Simulation summary

Within DFT-r2SCAN, InAlO in #166 is found to have an enthalpy of formation of -1.49 eV atom⁻¹.
P2O5 in Fdd2 was studied in DFT-r2SCAN, where its r2SCAN electronic dielectric constant equals 2.44.